Simulation summary

Formula, Space group, Case, Functional, Remark, Result
Sr2HfZn, Pmma, -, r2SCAN, -, cell volume per atom 37.0 Å³ per atom
Sc2WCoOs4B2, "P4/mbm, tetragonal", -, "PBEsol, Reuss's bound at 300 K", -, PBEsol-calculated K_Reuss at 300 K 275.5 GPa
ordered In2.5Al0.5O2, "P4/nmm, tetragonal", -, r2SCAN, -, calculated energy band gap 0.00 eV
Sc2IrO6, "P-31m, trigonal", -, r2SCAN, the magnetic order is undecided, largest atom-resolved magnetic moment 0.96 μB; saturation magnetisation μ_0M_s 0.00 T
Er4MgCo (110), "F-43m, cubic", ISPIN = 1, r2SCAN, -, vacuum work function 3.37 eV
CuRuO3, "P-1, triclinic", -, r2SCAN, -, theoretical density 6.73 g cm⁻³; decomposition energy ΔEd (compound minus competing phases) 45 meV/atom; energy of cohesion 4.72 eV per atom; density of states at the Fermi energy 0.26 per eV per atom
SbBSeS3, "P21/c, monoclinic", -, r²SCAN+rVV10, -, magnetic moment per atom 0.00 Bohr magnetons per atom
ScZrS2 (10-12), "P63/mmc, hexagonal", -, r²SCAN+rVV10, -, surface energy σ 1.57 J m-2
Sr4Ru2WO12 (10-17), "R-3, rhombohedral", -, r2SCAN, -, surface energy σ 0.98 J m-2
ZnSnO, "P3m1, trigonal", -, "PET-MAD, harmonic, on a structure that the potential relaxed and DFT didn't", -, "minimum optical mode frequency at Γ from a machine-learning force field (MLFF, imaginary modes negative) 17 1/cm; highest zone-centre mode wavenumber from an ML force field neglecting LO/TO splitting 553 1/cm; phonon ω_min over cell-doubling q (ML potential, < 0 if imaginary) -20 1/cm; largest imaginary phonon frequency from a machine-learning potential (given as negative, 0 if none) -20 1/cm; phonon ω_max (MLIP) 553 1/cm"
RuSi2O6, "P21, monoclinic", -, r2SCAN, -, calculated energy band gap 0.00 eV
Ti3Tc2O10, I41md, -, r²SCAN+U, -, compression modulus 241 GPa
Ag3NiNbO5, "C2/m, monoclinic", -, r²SCAN+U, the magnetic order is undecided, largest atom-resolved magnetic moment 1.67 μB; saturation magnetisation μ_0M_s 0.00 T; energy of the lowest non-ferromagnetic order relative to the ferromagnetic state -1 meV per magnetic atom
CuMn2(PO4)3, "P-1, triclinic", -, HSE06, -, cell volume per atom 11.7 Å³ per atom
Cs2InBi, "I41cd, tetragonal", -, HSE06, -, calculated energy band gap 0.84 eV
YVI5, Cmcm, -, r²SCAN+U+rVV10, -, cell volume per atom 39.7 Å³ per atom
TaCr2AlC2, "P63/mmc, hexagonal", -, PBEsol, the magnetic order is undecided, magnetic moment per atom 0.00 Bohr magnetons per atom
Ba5Zr2P3, "P21/c, monoclinic", -, r2SCAN, -, largest atom-resolved magnetic moment 0.06 μB; saturation magnetisation μ_0M_s 0.00 T; magnitude of the spin polarization at the Fermi level 0.00 %
Mn2CrWO6, "P1, triclinic", -, r²SCAN+U, -, shear modulus 58 GPa; Young's modulus E 155 GPa
Sr4NiO5, "P-3m1, trigonal", -, r²SCAN+U, -, cell volume per atom 17.5 Å³ per atom
PaOs3B (10-13), "P63/mmc, hexagonal", -, r2SCAN, -, surface energy σ 2.45 J m-2
SrLaMnTaO6, "Pc, monoclinic", -, HSE06, -, largest atom-resolved magnetic moment 4.24 μB; saturation magnetisation μ_0M_s 0.00 T; energy of the lowest non-ferromagnetic order relative to the ferromagnetic state -4 meV per magnetic atom
SrSc2TiS6, "P63/mcm, hexagonal", ISPIN = 1, r2SCAN, -, ΔHf -2.04 eV per atom
Sr2YMnO5, P4/nmm, -, r²SCAN+U, -, cell volume per atom 14.1 Å³ per atom
CuSc2O3(TeO3), "P21/c, monoclinic", -, "PET-OMat, harmonic, on a structure that the potential relaxed and DFT didn't", -, "minimum optical mode frequency at Γ from a machine-learning force field (MLFF, imaginary modes negative) 46 1/cm; highest zone-centre mode wavenumber from an ML force field neglecting LO/TO splitting 693 1/cm; phonon ω_min over cell-doubling q (ML potential, < 0 if imaginary) 31 1/cm; largest imaginary phonon frequency from a machine-learning potential (given as negative, 0 if none) 0 1/cm; phonon ω_max (MLIP) 732 1/cm; mean phonon frequency ⟨ω⟩ (MLIP) 323 1/cm"
K4Ag6BaF24, "I4, tetragonal", -, "a learned potential, harmonic, on a structure that the potential relaxed and DFT didn't", -, "minimum optical mode frequency at Γ from a machine-learning force field (MLFF, imaginary modes negative) -33 1/cm; highest zone-centre mode wavenumber from an ML force field neglecting LO/TO splitting 663 1/cm; phonon ω_min over cell-doubling q (ML potential, < 0 if imaginary) -33 1/cm; largest imaginary phonon frequency from a machine-learning potential (given as negative, 0 if none) -33 1/cm; phonon ω_max (MLIP) 663 1/cm"
ScTiCo6 (110), "Fm-3m, cubic", -, r2SCAN, -, surface energy σ 2.24 J m-2
AlPO4, Cmcm, -, a fit to the RPA's screening (on r²SCAN's bands), -, screening wave vector 1.48 Å⁻¹
CaHfO, "Pmmn, orthorhombic", -, r2SCAN, -, theoretical density 7.71 g cm⁻³; decomposition energy ΔEd (compound minus competing phases) 33 meV/atom; energy of cohesion 5.87 eV per atom; density of states at the Fermi energy 0.25 per eV per atom
Ag3VO4, "Pnma, orthorhombic", -, r2SCAN, -, theoretical density 5.99 g cm⁻³; decomposition energy ΔEd (compound minus competing phases) 36 meV/atom
zircon-type ThSiO4 (100), -, -, r2SCAN, -, IP 7.13 eV
Mn2FeSe3, P4/nmm, -, r2SCAN, -, cell volume per atom 20.2 Å³ per atom